First-principles data

orthorhombic copper germanium selenide, ruthenium substitutional on copper, site fraction 1/10
functional: DFT (r2SCAN)
substitutional energy: 1.75 eV

tetragonal AgHg₂InTe₄ [No. 121], antimony substitutional on tellurium, site fraction 1/16
functional: DFT (r2SCAN)
lattice parameter a: 6.558 Å
cell parameter along the c axis: 12.91 Å
average distance from the dopant site to its 4 nearest neighbors: 2.737 Å
lattice volume change on a per-atom basis: -0.511 %

Pt2Cu3Al4 [P2/m], Pd substituting for Cu (next to 5 Al, 2 Cu and 3 Pt), 1 in 12
functional: DFT (r2SCAN)
lattice parameter a: 5.085 Å
cell parameter along the b axis: 4.062 Å
cell parameter along the c axis: 6.834 Å
average distance from the dopant site to its 10 nearest neighbors: 2.665 Å
lattice volume change on a per-atom basis: 0.424 %

rhombohedral ordered Mg₀.₂₅Hg₀.₅Zn₀.₂₅Te [No. 160]
functional: DFT (PBEsol)
formation energy per atom: -0.36 eV per atom

chalcostibite copper antimony disulfide [No. 62], silver substitutional on antimony, site fraction 1/8
functional: PET-OMAD-S (machine-learned potential)
substitutional energy: 1.09 eV

rhombohedral Co₂NbNi [No. 166], (0001) slab, 18.5 Å thin film
functional: DFT (LDA)
remark: doubtful
workfunction: 4.82 eV

tetragonal PPd₄Si [No. 141]
functional: MS-PBEl
D(E) averaged from about 0.4 eV below to about 0.4 eV above E_F: 0.567 states/eV per atom

La2Rh2Au [Cmmm], neutral Au vacancy, 25-atom cell, from the pure elements
functional: hybrid DFT (HSE06)
remark: doubtful: it includes the strain energy of another functional's geometry
defect formation energy: 1.78 eV